monoclinic ordered Ga0.4Al0.6As in Cm, at 4 GPa | HISS+SOC | theoretical direct band gap 2.929 eV
monoclinic SnSi2Ge3 in Cm, -1% (001) biaxial strain | PBEsol (remark: doubtful: the gap is so narrow that the bands may be crossed or inverted) | theoretical direct band gap 0.534 eV